DFT results

PBE gives antimony substituting for tellurium in PtSTe [P3m1, No. 156] (1 out of 9) a density of states within about 0.4 eV of the Fermi level of 0.268 states/eV per atom.